First-principles data

With r2SCAN on HSE06 geometries, we obtain for Mn on Ga's site next to Si on Ga's site in wurtzite GaN in P63mc (charge +1, spin 2, about Cs symmetry, nucleus: Mn with 4 N at 1.94 to 2.09 Å, part of the defect and with the most spin) (remark: transition-metal guests' couplings missed their lab check; the orbital term is left out, and may be large) an isotropic part of the manganese-55 hyperfine interaction of -66.2 MHz and a ⁵⁵Mn anisotropic hyperfine coupling b (A∥ = a + 2b) of 19.6 MHz.